Calculated properties

HSE06 run on cesium mercury tin telluride (Cs₂HgSnTe₄) (#121), (100) slab, 9.0 Å slab finished: EA = 3.56 eV